DFT results

Compound  Space group  System  Theory  Remark  Formation energy [eV/atom]
triclinic SbAsTe₃  #1  -  DFT-LDA  doubtful: it includes the strain energy of another functional's geometry  0.01
tetragonal Sc₅Sb₄Te  #87  -  r2SCAN+SOC  doubtful: it includes the strain energy of another functional's geometry  -1.20
tetragonal V₅Ga₄  #139  -  r2SCAN meta-GGA  -  -0.19
RuCo3Ni2  Amm2  -  HSE06 hybrid DFT  doubtful: it includes the strain energy of another functional's geometry  0.08
tetragonal TaNi₄  #87  -  r2SCAN meta-GGA  -  -0.22
orthorhombic In₃Se  #44  -  DFT-LDA  doubtful: it includes the strain energy of another functional's geometry  -0.16
trigonal Be₃Hg₅S₇Se  #156  -  r2SCAN meta-GGA  doubtful  -0.43
tetragonal LaAg₂InO₂Se₂  #99  -  SevenNet-0 (machine-learned potential)  -  -1.32
Ca2Li4Zn3Ga  P-4m2  -  DFT (PBEsol)  -  -0.11
triclinic Ir₂RhTe₈  #2  -  PET-OMAD-S (machine-learned potential)  -  -0.28
hexagonal W₂GaC  #194  -  DFT (PBEsol)  -  0.01
Ba3InO  Pm-3m  -  MACE-MPA-0 (machine-learned potential)  -  -1.25
tetragonal Pt₈Cd  #139  -  r2SCAN meta-GGA  -  -0.10
tetragonal NbRu₅CoAl₅  #119  -  PET-OMat-S (machine-learned potential)  -  -0.63
rhombohedral Bi₂Sb₂Se₃Te₃  #166  R-3m ordered phase, 20% dissimilar pairs  vdW-DF-C09  doubtful: it includes the strain energy of another functional's geometry  -0.26
orthorhombic HgZn₂SeTe₂  #21  -  HSE06 hybrid DFT  -  -0.40